Calculated properties

Cs4MnZr2Cl12 [P3m1] by r²SCAN+rVV10 => ρ_calc 3.56 g/cm³, E_compound − E_competing phases 65 meV atom⁻¹, cohesive energy E_c 4.01 eV/atom
Lu2TiO5 [P-1] by r2SCAN => ρ_calc 8.02 g/cm³, E_compound − E_competing phases 27 meV atom⁻¹, cohesive energy E_c 7.11 eV/atom
silver chlorosodalite (Ag4Al3Si3O12Cl) by r2SCAN => ρ_calc 3.90 g/cm³, E_compound − E_competing phases 18 meV atom⁻¹, cohesive energy E_c 5.47 eV/atom
Co3CrO4(OH)4 [R3m] by r²SCAN+rVV10 => ρ_calc 4.78 g/cm³, cohesive energy E_c 4.63 eV/atom
Sc2PtGa3 [P3m1] by r2SCAN => ρ_calc 7.62 g/cm³, E_compound − E_competing phases 61 meV atom⁻¹, cohesive energy E_c 4.59 eV/atom, electronic DOS g(E_F) 0.54 per eV per atom
YbTiN2 [R-3m] by r2SCAN => ρ_calc 9.17 g/cm³, E_compound − E_competing phases -59 meV atom⁻¹, cohesive energy E_c 5.89 eV/atom, electronic DOS g(E_F) 0.37 per eV per atom
Hf2CoCuSn2 [I-42d] by r2SCAN => ρ_calc 10.48 g/cm³, E_compound − E_competing phases -102 meV atom⁻¹, cohesive energy E_c 5.10 eV/atom
AuTl2 [I4/mcm] by r2SCAN => ρ_calc 13.10 g/cm³, E_compound − E_competing phases 23 meV atom⁻¹, cohesive energy E_c 2.55 eV/atom, electronic DOS g(E_F) 0.34 per eV per atom
proustite Ag3AsS3 by r2SCAN => ρ_calc 5.41 g/cm³, E_compound − E_competing phases -6 meV atom⁻¹, cohesive energy E_c 3.07 eV/atom; vs measured: density 5.49 g/cm³ (trigonal)
LiCa2ScO4 [I4/mmm] by r2SCAN => ρ_calc 3.33 g/cm³, cohesive energy E_c 5.80 eV/atom
WOCl3 [Imm2], spin polarisation off by r2SCAN => ρ_calc 4.23 g/cm³, cohesive energy E_c 4.38 eV/atom
Nb2In7C [R-3m] by r2SCAN => ρ_calc 7.60 g/cm³, cohesive energy E_c 3.89 eV/atom, electronic DOS g(E_F) 0.42 per eV per atom
Cs2AgBiCl6 [P-3m1] by r²SCAN+rVV10 => ρ_calc 4.32 g/cm³, E_compound − E_competing phases 25 meV atom⁻¹, cohesive energy E_c 3.14 eV/atom
CsZn2AsTe [I4mm] by r2SCAN => ρ_calc 5.39 g/cm³, E_compound − E_competing phases 1 meV atom⁻¹, cohesive energy E_c 2.41 eV/atom
LiSi2N3 [Cmc21] by r2SCAN => ρ_calc 3.00 g/cm³, E_compound − E_competing phases -108 meV atom⁻¹, cohesive energy E_c 5.54 eV/atom
PbNb2O6 [P-3] by r²SCAN+rVV10 => ρ_calc 6.31 g/cm³, E_compound − E_competing phases 37 meV atom⁻¹, cohesive energy E_c 6.36 eV/atom; vs measured: PbNb2O6 (changbaiite, R3m): density 6.48 g/cm³
MgHgIn [I4mm] by r2SCAN => ρ_calc 8.32 g/cm³, cohesive energy E_c 1.65 eV/atom, electronic DOS g(E_F) 0.33 per eV per atom
Si2H2BrCl [Pm] by optB86b-vdW => ρ_calc 2.19 g/cm³, E_compound − E_competing phases 51 meV atom⁻¹
L12 Mn3Pt by PBE => ρ_calc 11.59 g/cm³, E_compound − E_competing phases 35 meV atom⁻¹, cohesive energy E_c 4.52 eV/atom, electronic DOS g(E_F) 0.73 per eV per atom
NaSbP2Se6 [R3] by r²SCAN+rVV10 => ρ_calc 4.32 g/cm³, E_compound − E_competing phases 6 meV atom⁻¹, cohesive energy E_c 3.12 eV/atom
Rb3SiF7 [P4/mbm] by r2SCAN => ρ_calc 3.83 g/cm³, E_compound − E_competing phases -5 meV atom⁻¹, cohesive energy E_c 4.51 eV/atom
Sr8Cu3In4N5 [Immm] by r²SCAN+rVV10 => ρ_calc 5.35 g/cm³, E_compound − E_competing phases -10 meV atom⁻¹, cohesive energy E_c 3.78 eV/atom, electronic DOS g(E_F) 0.16 per eV per atom; vs measured: density 5.26 g/cm³ (orthorhombic, single crystal, calculated from X-ray cell)
LuRh3B2 [P6/mmm] by r²SCAN+rVV10 => ρ_calc 10.96 g/cm³, E_compound − E_competing phases 1 meV atom⁻¹, cohesive energy E_c 6.54 eV/atom, electronic DOS g(E_F) 0.34 per eV per atom
Cu3BeScTe4 [P-43m] by r2SCAN => ρ_calc 5.86 g/cm³, E_compound − E_competing phases 101 meV atom⁻¹, cohesive energy E_c 3.62 eV/atom
LaRhGe [I41md] by r2SCAN => ρ_calc 7.69 g/cm³, E_compound − E_competing phases 22 meV atom⁻¹, cohesive energy E_c 5.38 eV/atom, electronic DOS g(E_F) 0.55 per eV per atom
CaPtSn [Pnma] by r2SCAN => ρ_calc 8.76 g/cm³, E_compound − E_competing phases -89 meV atom⁻¹, cohesive energy E_c 4.66 eV/atom, electronic DOS g(E_F) 0.37 per eV per atom
CaAuSb [P63mc] by r2SCAN => ρ_calc 7.90 g/cm³, E_compound − E_competing phases -105 meV atom⁻¹, cohesive energy E_c 3.61 eV/atom, electronic DOS g(E_F) 0.02 per eV per atom
SrCu2Si2 [I4/mmm] by PBE => ρ_calc 5.12 g/cm³, E_compound − E_competing phases -53 meV atom⁻¹, cohesive energy E_c 3.92 eV/atom, electronic DOS g(E_F) 0.33 per eV per atom
LiBeP [P4/nmm] by r2SCAN => ρ_calc 1.99 g/cm³, E_compound − E_competing phases -127 meV atom⁻¹, cohesive energy E_c 3.59 eV/atom; vs measured: density 1.98 g/cm³ (anti-PbFCl type)
ilmenite-type ZnSiO3 by r²SCAN+rVV10 => ρ_calc 5.28 g/cm³, E_compound − E_competing phases 78 meV atom⁻¹, cohesive energy E_c 5.45 eV/atom; vs measured: density 5.253 g/cm³ (ilmenite, X-ray density, powder X-ray diffraction)
Li2GeTeO6 [R3] by vdW-DF-cx => ρ_calc 4.90 g/cm³, E_compound − E_competing phases -25 meV atom⁻¹
KBH4 [P63mc] by r2SCAN => ρ_calc 1.08 g/cm³, E_compound − E_competing phases 19 meV atom⁻¹, cohesive energy E_c 3.17 eV/atom; vs measured: KBH4 (Fm-3m): density 1.178 g/cm³